First-principles data

HSE06 ΔSCF on r2SCAN+rVV10 geometries run on wurtzite (B4) ZnO with a bare (10-10) surface, surface Zn atom (bonded to H and 3 O; 0.1 Å above the adsorbate-free surface's top heavy atom) beside reacted Si2H6 (split into H4Si2 (on O and Zn) and 2 × H (on Zn)), coverage 0.75 per nm² (remark: its lab check passed, but had no case like this; its calibration, in a metal, may not carry over; other products may be lower) finished: Zn 2p3/2 BE (vs. E_vac of the adsorbate-free surface, one-point calibration to experiment) = 1027.02 eV